DFT results

Calculations on tetragonal potassium copper fluoride K$_{7}$Cu$_{2}$F$_{11}$ (I4/mmm) with DFT (r2SCAN) (remark: the magnetic order is undecided) yield a magnetic moment of 0.10 μB per atom.
With DFT (r2SCAN), we obtain for tetragonal intermetallic MgPb$_{5}$ (P4/mcc) a magnetic moment of 0.00 μB per atom.
Calculations on tetragonal barium mercury palladium oxide Ba$_{2}$HgPdO$_{4}$ (P4/mmm) with DFT (r2SCAN) yield a magnetic moment of 0.00 μB per atom.
With r2SCAN+rVV10, we obtain for monoclinic LaSiTe$_{3}$ (P2$_{1}$/c) a magnetic moment of 0.00 μB per atom.